{"compound": "bare MgO (100) substrate", "system": "surface Mg atom (bonded to 5 O, and to F of the adsorbate; level with the adsorbate-free surface's top heavy atom) beside intact adsorbed XeF2, adsorbed at a surface density of 0.71 × 10¹⁴ per cm²", "method": "r2SCAN ΔSCF on r2SCAN+rVV10 geometries", "remark": "its lab check passed, but had no case like this; its calibration, in a metal, may not carry over; at best metastable, as a reacted form is lower", "Mg 2p3/2 binding energy (referenced to the vacuum level of the adsorbate-free surface, calibrated to one measured line) [eV]": 53.68}